Computed values

| formula | space group | functional | formation energy [eV per atom] |
|---|---|---|---|
| CaCrIrO$_6$ | #163 | r2SCAN | -1.8 |
| ScCo$_{12}$B$_6$ | #166 | r2SCAN | -0.2 |
| ZrMn$_4$Ni$_{15}$ | #123 | r2SCAN | -0.2 |
| Ni14SnSb | P4/mmm | r2SCAN | 0.0 |
| silver(I) tellurite | #14 | r2SCAN | -0.6 |
| Y$_7$Zr | #225 | r2SCAN | 0.1 |
| K$_2$Sc$_2$PaS$_6$ | #12 | r2SCAN+rVV10 | -2.0 |
| BaLaSi$_2$ | #38 | r2SCAN | -0.6 |